Computed values

- a Ga dangling bond (backed by three N) with added SH near the interface of Si3N4 on the polar faces of GaN, 0.6 Å into the GaN from interface 1, the Ga face, (0001), of GaN against Si3N4: r2SCAN (remark: one site in one model; the site was built around H, so may be tight; a lower structure may be missing; not checked against measurements) passivation reaction energy (negative if exothermic) exchanging atoms with orthorhombic S8 and H2 molecules (Fermi level at mid-gap of GaN) 0.76 eV, passivation ΔE (exothermic negative) for reaction with H$_{2}$S giving off 1/2 H$_{2}$, Fermi level at gap center of GaN 1.04 eV
- Ge dangling bond backed by Ge_2O, with added SH, in the interface region of HfO$_{2}$ on a Ge(001) substrate, d = 0.3 Å into Ge, interface 2: lower Ge(001)/HfO$_{2}$: r2SCAN (remark: one site in one model; the site was built around H, so may be tight; a lower structure may be missing; a nearby site is lower; a lower state of another sort isn't counted; not checked against measurements) passivation reaction energy (negative if exothermic) exchanging atoms with orthorhombic S8 and H2 molecules (Fermi level at mid-gap of Ge) 0.17 eV, reaction energy ΔE of defect + H$_{2}$S → passivated defect + 1/2 H$_{2}$ (Fermi level at Ge midgap, negative when exothermic) 0.45 eV